Simulation summary

r2SCAN+U+rVV10 run on CdMnH2Cl8 in C2/m finished: net spin moment = 0.2 Bohr magnetons per atom
r2SCAN+rVV10 run on W3Te2Se4 in P-6m2 finished: average Bader volume of W = 15.1 Å³, average Bader volume of Te = 28.0 Å³, average Bader volume of Se = 26.2 Å³
DFT-r2SCAN run on La-Ru-Zn compound La6Ru2Zn in C2/m finished: Zn quadrupolar coupling magnitude = 4.48 MHz, highest ν_NQR(Zn) = 1.25 MHz
DFT-r2SCAN run on FeNi15Ge4 in P4/mmm finished: net spin moment = 0.3 Bohr magnetons per atom
DFT-r2SCAN run on Ho-Ag-In compound HoAg2In in Fm-3m finished: absorptive part of the interband relative permittivity at 0.5 eV = 17, absorptive part of the interband relative permittivity at 0.75 eV = 12, absorptive part of the interband relative permittivity at 1 eV = 23, absorptive part of the interband relative permittivity at 1.25 eV = 24, absorptive part of the interband relative permittivity at 1.5 eV = 20, absorptive part of the interband relative permittivity at 2 eV = 23
DFT-r2SCAN run on K2PrZrP3O12 in P213 (remark: 4f levels left out) finished: calculated energy gap = 5.2 eV
DFT-r2SCAN run on Y-Zr-Zn compound Y2ZrZn6 in P6/mmm finished: elastic stiffness C11 = 181 GPa, elastic stiffness C12 = 43.6 GPa, elastic stiffness C13 = 55.4 GPa, elastic stiffness C33 = 112 GPa, elastic stiffness C44 = 55.6 GPa
DFT-r2SCAN run on InAm2NbO7 (indium americium niobium oxide) in Imma finished: average Bader volume of In = 11.9 Å³, average Bader volume of Am = 17.5 Å³, average Bader volume of Nb = 8.9 Å³, average Bader volume of O = 13.2 Å³